First-principles data

crystal; symmetry; case; theory; QTAIM charge of the Li atom with the defect in the 0 charge state [e]; QTAIM charge of the Li atom with the defect in the -2 charge state [e]
Al3 N4 Y1; Cm; lithium substituting for aluminum, ordered-alloy cell, site 2a, N coordination number 4, mean interatomic distance to these N atoms 1.95 Å; r²SCAN; 0.87; 0.88